Simulation summary

According to r2SCAN+D3(BJ), Zr3Se4Te2 [C2/m] has a mean distance between the zirconium site and the 6 closest atoms of 2.761 angstrom.
At the HSE06+D3 level, ZrSnSSe₃ [P2₁/m, monoclinic] shows a mean distance between the zirconium site and the 6 closest atoms of 2.666 angstrom.